Calculated properties

| crystal | symmetry | case | theory | remark | result |
|---|---|---|---|---|---|
| monoclinic ZnGa$_{2}$Se$_{3}$Te | C2 | - | PET-OMat-S (machine-learned potential) | - | bulk modulus B 35 GPa |
| tetragonal La$_{5}$As$_{4}$S | I4/mmm | - | vdW-DF-cx | doubtful: it includes the strain energy of another functional's geometry | ΔE$_{f}$ -1.8 eV per atom |
| Ba3Mn2S6 | Fmmm | Cs substituting for Ba (8-fold site), 1 in 9 | r²SCAN | - | DOS within ~0.4 eV of E$_{F}$ 0.361 states/eV per atom; electron spin polarization in an energy window around E$_{F}$ 69.24 %; net μ$_{spin}$ per cell 24.11 Bohr magnetons; largest local magnetic moment (spin contribution) 3.825 Bohr magnetons |
| monoclinic In$_{2}$S | P2$_{1}$/m | - | HSEsol | - | DOS within ~0.4 eV of E$_{F}$ 0.184 states/eV per atom |
| tetragonal LiFeCl$_{4}$(100) | I-4 | 11.1 Å slab | SCAN+rVV10 | - | largest local magnetic moment (spin contribution) 3.915 Bohr magnetons |
| VWRu6 | P-6m2 | neutral W-on-Ru antisite (site 2 of 2), 24-atom cell, from the pure elements | AM05 | doubtful: it includes the strain energy of another functional's geometry | E$_{f}$ 0.2 eV |
| monoclinic MgSnZn$_{2}$O$_{4}$(010) | Cm | 8.4 Å slab | HSE | doubtful: the cells may differ in a second way, such as a distortion that only some of them made, so their differences needn't come from the stated change | theoretical min. direct gap 1.938 eV |
| orthorhombic FeGaGe | Fddd | tin substituting for germanium ($\mathrm{Sn_{Ge}}$), 6.25% Sn substitution | r²SCAN | - | DOS within ~0.4 eV of E$_{F}$ 0.441 states/eV per atom; electron spin polarization in an energy window around E$_{F}$ -13.81 %; net μ$_{spin}$ per cell 24.3 Bohr magnetons; largest local magnetic moment (spin contribution) 1.859 Bohr magnetons |
| Sn2Pt2S5Se3 | P3m1 | Ga substituting for Pt (next to 6 S), 1 in 6 | r2SCAN+D3(BJ) | doubtful: two programs disagree under rev-vdW-DF2 | cell parameter along the c axis 22.22 Å |
| orthorhombic Ti$_{5}$WRu$_{6}$ | Immm | - | r²SCAN | - | atomic volume 14 Å³ per atom |
| hexagonal HfZrCS | P-6m2 | selenium substituting for sulfur ($\mathrm{Se_{S}}$) (next to 6 Hf), site fraction 1/8 | HSE | - | energy of substitution 0.7 eV |
| trigonal MgCdZn$_{4}$Te$_{6}$ | P3m1 | neutral tellurium vacancy ($\mathrm{V_{Te}}$) (site 1 of 6), 48-atom supercell, elemental reference states | HSE | doubtful: it includes the strain energy of another functional's geometry | E$_{f}$ 2.6 eV |
| rhombohedral Sc$_{4}$RhPt$_{2}$Zn(10-10) | R-3m | 5.3 Å slab | r²SCAN | - | theoretical bandgap 0.0 eV |
| tetragonal HfIrRhSn | I-4m2 | tantalum substituting for hafnium ($\mathrm{Ta_{Hf}}$), site fraction 1/8 | r²SCAN | - | DOS within ~0.4 eV of E$_{F}$ 0.475 states/eV per atom |
| LaRh4In6 | I-42m | (100) surface, 10.3 Å film | GGA-PBEsol | - | DOS within ~0.2 eV of E$_{F}$ 0.716 states/eV per atom |
| monoclinic LiMgLa$_{2}$Au$_{4}$Zn$_{4}$ | C2/m | - | GGA-PBEsol | - | DOS within ~0.4 eV of E$_{F}$ 0.527 states/eV per atom; arithmetic mean of the Voigt and Reuss shear moduli 18.57 GPa; VRH Young's modulus 50.99 GPa; highest Γ-point phonon frequency of the simulation cell 335.2 cm^-1; mixing enthalpy with respect to P-3m1 MgLaAu$_{2}$Zn$_{2}$ and P-3m1 LiLaAu$_{2}$Zn$_{2}$ 0.553 meV atom⁻¹; ν$_{H}$ 0.373 |